Compound; Case; Functional; Remark; Result
bare Cu(111); "reaction [C6H5N]H* + AlEt3 → [C6H5N]AlEt2* + C2H6 (AlEt3 = triethylaluminium) at a full inhibitor layer of aniline (bound by aniline → C6H6N* + ½ H2; 5.4 per nm²), 1.48 nm² cell"; rev-vdW-DF2//r²SCAN+rVV10; "not checked against measurements; a lower path may exist; from a constrained structure, not a true saddle"; "energy of the transition state with respect to the separated reactants 4.88 eV; activation barrier from the adsorbed state 5.37 eV"
bare W(110); "reaction [C4H9S]* + HfI4 → I* + [C4H9S]HfI3 at a full inhibitor layer of butanethiol (bound by BuSH → C4H9S* + ½ H2; 6.1 per nm²), less one molecule per cell,, 1.48 nm² cell"; optB88-vdW//r²SCAN+rVV10; "not checked against measurements; the reference layer relaxed to a lower form; the top may be a constrained point on the way into the layer"; energy of the transition state with respect to the separated reactants 1.78 eV
bare Ru(0001); "reaction [C4H7O]* + MoO2Cl2 → Cl* + [C4H7O]MoO2Cl* at a full inhibitor layer of butanal (bound by butanal → C4H7O* + ½ H2; 3.8 per nm²), 1.57 nm² cell"; r²SCAN+rVV10; "not checked against measurements; from a constrained structure, not a true saddle"; energy of the transition state with respect to the separated reactants -1.80 eV
bare TiN(100); "reaction [C4H10O3P]* + Mo(CO)6 → [C4H10O3P]Mo(CO)5* + CO at a full inhibitor layer of butylphosphonic acid (bound by BuPO3H2 → PC4H10O3* + ½ H2; 5.6 per nm²), 1.78 nm² cell"; optB88-vdW//r²SCAN+rVV10; "not checked against measurements; from a constrained structure, not a true saddle"; "energy of the transition state with respect to the separated reactants 7.13 eV; activation barrier from the adsorbed state 7.54 eV"
a-HfO2 (6.7 OH/nm²); "reaction O-H* + Y(MeCp)3 → O-Y(MeCp)2* + MeCpH (Y(MeCp)3 = tris(methylcyclopentadienyl)yttrium) at a full inhibitor layer of butanethiol (bound by BuSH + OH* → C4H9S* + H2O; 3.3 per nm²), in-plane cell area 1.19 nm²"; rev-vdW-DF2//r²SCAN+rVV10; "not checked against measurements; a spectator ligand has slipped on or left its metal; a surface atom is drawn up, over an unknown barrier; an unconfirmed saddle; one patch of a glass that a learned potential made"; "energy of the transition state with respect to the separated reactants 1.33 eV; ΔETS, inhibited minus uninhibited surface, each at its best site 2.15 eV"
a-SiO2 (4.1 OH/nm²); "reaction O-[C3H9Si]* + GaCl3 → O-GaCl2* + [C3H9Si]Cl at a full inhibitor layer of (dimethylamino)trimethylsilane (bound by SiMe3(NMe2) + H* → SiC3H9* + C2H7N; 2.8 per nm²), less one molecule per cell,, in-plane cell area 1.45 nm²"; ωB97M-V//r²SCAN+rVV10; "not checked against measurements; one patch of a glass that a learned potential made; the slab has a lower form"; "energy of the transition state with respect to the separated reactants 0.39 eV; activation barrier from the adsorbed state 1.49 eV; reaction energy to the adsorbed products, relative to the separated reactants -0.42 eV; ΔE, separated reactants → separated products -0.04 eV"